First-principles data

We ran Slack's formula on r2SCAN's elastic constants on scheelite-type barium tungstate (space group I41/a) and found that its lattice thermal conductivity estimated with the Slack equation at 300 K is 1.6 W/m-K. As measured, it has a thermal conductivity of 3 W/(m K) (tetragonal).
We ran r2SCAN on a (111)-oriented BaCu2Sb2 surface (space group P4/nmm) and found that its work function Φ is 3.76 eV.
When Bi4MgO9 (space group P2/c) is calculated with r2SCAN, the self-trapped electron level depth is 1.05 eV, the electron self-trapping energy is 0.27 eV and the Bi-site electron polaron level below the conduction band edge is 1.05 eV.
We ran the study of adsorption in HSE06+D4 (starting from r2SCAN's structures) on a (010)-oriented HfTi3N2 surface (space group Amm2) and found that its OH adsorption energy (HSE06+D4) is -3.02 eV, its E_ads(Cl) from HSE06+D4 is -3.53 eV and its E_ads(Cl) − E_ads(OH) (HSE06+D4) is -0.52 eV.
We ran r2SCAN on La6Sn3O2 (space group C2/m) and found that its magnetization M is 0.13 μB per atom.
When Zr4MoZn3 (space group Im-3m) is calculated with r2SCAN, the modulus of rigidity is 44 GPa and the modulus of elasticity is 118 GPa.
We ran r2SCAN+rVV10 on NiGeSb (space group P21/c) and found that its density is 7.88 g/cm^3, its formation energy with respect to competing phases is 43 meV/atom, its cohesive energy of the solid is 4.08 eV/atom and its density of states at the Fermi level is 0.17 per eV per atom.
When Zn16ZrTi7O32 (space group C2/m) is calculated with r2SCANh, the magnetization M is 0.00 μB per atom.
We ran r2SCAN on Zn2FeCr3O8 (space group R-3m) and found that its theoretical smallest valence-to-conduction band separation at the same k-point is 1.24 eV.
We ran r2SCAN on a (001)-oriented bismuth vanadate surface (space group Pbcn) and found that its specific surface energy is 0.47 J/m^2.
When GeAs2Se4 (space group R-3m) is calculated with DD-r2SCANH with spin-orbit coupling, the DD-r2SCANH minimum direct gap minus fundamental gap is 0.03 eV.
When PaFeAl (space group P-62m) is calculated with r2SCAN, the cell volume per atom is 17.3 Å³/atom.